Formula & Symmetry & Case & Functional & Remark & Result \\
\hline
diffusion of the interstitial H along the Σ13 (510)[001] symmetric tilt grain boundary in diamond-cubic Si & - & charge -1 & HSE & not checked against measurements; no finite-size charge correction & migration barrier (along [001]) 0.68 eV; migration barrier (along [1-50]) 0.68 eV; migration barrier in the easiest direction minus the bulk's 0.22 eV \\
amorphous SiO$_{2}$ surface bearing 4.1 OH groups per nm² & - & reaction Ru(C6H6)(chd) → Ru(C6H6)* + chd (Ru(C6H6)(chd) = (benzene)(1,3-cyclohexadiene)ruthenium) at a full inhibitor layer of acetic acid (bound by AcOH + OH* → C2H3O2* + H2O; 3.4 per nm²), slab cell with a surface area of 1.45 nm² & HSE06-D3(BJ)//r2SCAN+rVV10 & not checked against measurements; one patch of a glass that a learned potential made; the separated products may be too high; the slab has a lower form & reaction energy (from the separated reactants to the separated products) 2.83 eV \\
Ag & Fm-3m & S on Ag's site & r2SCAN + defect scattering theory & - & residual resistivity in the dilute limit 9.22 μΩ cm per at.% \\
low-density a-InGaZnO$_{4}$ model with ρ = 4.75 g·cm⁻³ & - & O atom (bonded to 1 In and 3 Zn; 3.27 Å from the defect) at interstitial H (charge +1; as a hydroxyl; nearest metals In at 2.5 Å, In at 2.6 Å, In at 2.7 Å, Zn at 2.9 Å and Ga at 3.2 Å) & r²SCAN & not checked against measurements; a learned potential made the glass; without the cell's charged background, about 0.2 eV higher per unit of positive charge; with the core hole its sign may differ & initial-state O 1s binding-energy shift (relative to its element's mean in the defect-free film) 0.25 eV; initial-state O 1s binding-energy shift (relative to the same atom without the defect) 0.08 eV \\